DFT results

r2SCAN+rVV10 gives the etch step (*O)2Si(OH)2 + HF(g) + HF(g) → (*O)SiF(OH)2 + *OH + HF(g) (HF breaking the Si-O back bond, with a second HF as the proton's relay) on α-quartz SiO2(0001) with 9.7 geminal silanols per nm² (1.44 nm² cell) (remark: not checked against measurements; a better way to the gas may need less) a reaction energy of the product desorption step of 0.53 eV.